Computed values

| Formula | Symmetry | Functional | Result |
|---|---|---|---|
| EuNi9In2 | P4/mbm | DFT (r2SCAN) | electrons per atom (filled shells, In 5s) 1.2; band centre from the Fermi level (filled shells, In 5s) -6.59 eV; electrons per atom (filled shells, In 5p) 2.4; band centre from the Fermi level (filled shells, In 5p) -3.80 eV |
| Sn3O4 (tritin tetroxide) | Pbam | DFT (r2SCAN) | mean Bader basin volume (Sn) 19.2 Å³; mean Bader basin volume (O) 14.6 Å³ |